| Crystal | Case | Functional | Remark | non-dissociative adsorption energy (negative if bound) [eV] |
|---|---|---|---|---|
| OH-terminated amorphous SiO2 (4.1 OH nm⁻²) | (cyclopentadienyl)tris(dimethylamido)hafnium adsorbed on a full inhibitor layer of butanoic acid (bound by nPrCOOH + OH* → C4H7O2* + H2O; 3.4 per nm²), lateral cell area: 1.45 nm² | optB88-vdW//r²SCAN+rVV10 | not checked against measurements; one patch of a glass that a learned potential made; the slab has a lower form | -1.20 |
| bare W(110) | Mo(CO)6 adsorbed on a full inhibitor layer of isopropanol (bound by iPrOH → C3H7O* + ½ H2; 4.0 per nm²), 1.48 nm² cell | r²SCAN+rVV10 | not checked against measurements; it binds more strongly between the inhibitors | -0.46 |
| a-Si3N4 surface bearing 4.3 NH2 groups and 4.3 NH groups per nm² | HfCl4 adsorbed on a full inhibitor layer of dichlorodimethylsilane (bound by SiMe2Cl2 + H* → SiC2H6Cl* + HCl; 2.6 per nm²), lateral cell area: 1.16 nm² | r²SCAN+rVV10 | not checked against measurements; one patch of a glass that a learned potential made; the slab has a lower form | -0.69 |
| bare Ru(0001) | (cyclopentadienyl)tris(dimethylamido)hafnium adsorbed on a full inhibitor layer of CF3COOH (bound by CF3COOH → C2O2F3* + ½ H2; 6.3 per nm²), 1.57 nm² cell | r²SCAN+rVV10 | not checked against measurements; the adsorbed precursor is ionized, so this holds only at about one per cell | -0.90 |